Simulation summary

HfCu2 [P6/mmm] was studied in r2SCAN+SOC (remark: doubtful: it includes the strain energy of another functional's geometry), where its formation energy equals -0.14 eV per atom.

Within r2SCAN, TmHg [Pm-3m] is found to have a formation energy of -0.51 eV per atom.

Within PBEsol, Cs2NpBr6 [Fm-3m, No. 225] (remark: doubtful) is found to have a theoretical band gap of 0.00 eV.

The (100) surface of MgLaPdSi2 [I-4m2] (12.5 Å film) was studied in LDA, where its work function equals 3.95 eV.

Within HISS, 2H-AgAlO2 is found to have a theoretical smallest direct gap of 4.906 eV.

Within PET-OMat-S (machine-learned potential), MgPd8 [I4/mmm, No. 139] is found to have an elastic constant C44 of 66.27 GPa, a Poisson's ratio (Hill average) of 0.369, a longitudinal speed of sound in a polycrystal of 4.383 km/s, a transverse speed of sound in a polycrystal of 1.996 km/s and an elastic Debye temperature of 269.1 K.

Within HSE03, the (001) facet of CaPdAs2 [Cmcm, No. 63] (film thickness 4.6 Å) is found to have a density of states within about 0.2 eV of the Fermi level of 0.437 states/eV per atom.

Within r2SCAN, Fe3Co5 [P3m1, No. 156] (remark: doubtful) is found to have a volume of 11.2 Å³ per atom.

Within MACE-MPA-0 (machine-learned potential), the (100) facet of LaMnSi [P4/nmm, No. 129] (film thickness 4.0 Å) is found to have a surface energy of 1.18 J/m².

Within HSE06, neutral palladium on the lanthanum site in La2Ir3PdAl4 [P-4m2, No. 115] (40-atom simulation cell, with respect to the elemental phases) (remark: doubtful: it includes the strain energy of another functional's geometry) is found to have a formation energy of 2.35 eV.

Within r2SCAN, a neutral Te vacancy (site 6 of 6) in CdZn3STe3 [Pm] (32-atom cell) is found to have a mean outward shift of the defect site's first shell of neighbours of -0.191 Å and a largest shift of a host atom of 1.115 Å.

Within PBEsol, BaAg2SiSe2Te2 [C2] (remark: without LO-TO splitting) is found to have a highest zone-center phonon of 402 cm⁻¹.

Within HSE06, PbRu2O6 [P-31m] is found to have a theoretical band gap of 0.00 eV.

Within PBEsol+DMFT, ordered Zr1.75Ti0.25Si [Amm2, No. 38] is found to have a largest lasting moment of a d shell in the paramagnet of 0.104 μB, a largest instantaneous moment of a d shell of 1.625 μB and a mass enhancement of the quasiparticles of 1.034.

Within PBEsol, a tin substitutional on gallium (site 3 of 7) in Ga7P5Sb2 [Cm, No. 8] (1 out of 21) is found to have a substitution energy of 1.24 eV.

YRh2GaSi [P4/nmm, No. 129] was studied in PET-OMat-S (machine-learned potential), where its elastic constant C44 equals 43.80 GPa, its Poisson's ratio (Hill average) equals 0.373, its longitudinal speed of sound in a polycrystal equals 5.025 km/s, its transverse speed of sound in a polycrystal equals 2.260 km/s and its elastic Debye temperature equals 293.7 K.